## orthorhombic Cs2PbClI3Br2 (#42)
r²SCAN+rVV10 results
remark: doubtful: the cell and its end members may not have kept one structure
mixing enthalpy with respect to I4mm Cs2PbClBr5 and I4mm Cs2PbClI5: 6.003 meV/atom

## tetragonal Zr2Ag3 (#139)
SevenNet-0 (machine-learned potential) results
E_f: -0.02 eV per atom

## cubic Si (elemental silicon) (#206), at 6 GPa
DFT (PBEsol) results
G_H: 62.83 GPa
E_VRH: 159.7 GPa
elastic modulus C11: 206.5 GPa
elastic modulus C12: 71.06 GPa
elastic modulus C44: 59.78 GPa
Hill-averaged Poisson ratio: 0.271
experiment: Si (Fd-3m) at ambient pressure: shear modulus 66.7 GPa (298 K, Voigt-Reuss-Hill average), Young's modulus 169 GPa (single crystal, bulk crystal); Si (diamond, Fd-3m) at ambient pressure: Poisson's ratio 0.22 (single crystal)

## orthorhombic TaNb3AsBi3 (#25)
DFT (r2SCAN) results
min. optical phonon freq. at Γ (imag. as negative): 41.76 cm-1

## WRuCoNi (Pmmm)
hybrid DFT (HSE06) results
remark: doubtful; without LO-TO splitting
highest-frequency Γ mode without LO–TO splitting: 270 cm-1

## monoclinic Sr3FeCu2O6 (#12)
LDA+SOC results
total magnetic moment per atom: 0.27 μ_B/atom

## Cs2LiMoF6 (Fm-3m)
DFT (PBEsol) results
total magnetic moment per atom: 0.30 μ_B/atom

## YScV2O8 (I-4)
SevenNet-0 (machine-learned potential) results
volume per atom: 11.5 Å^3/atom